Calculated properties

## interstitial H near the interface of monoclinic HfO2(001) on amorphous SiO2, 5.6 Å into the monoclinic HfO2 from interface 2, bonded to 1 O at charge +1, bonded to 3 Hf at charge -1
HISS results
remark: one site in one model; its depth differs with its charge; the same calculation in HSE06 missed its lab check
(+1/-1) charge transition level above the VBM of monoclinic HfO₂: 4.61 eV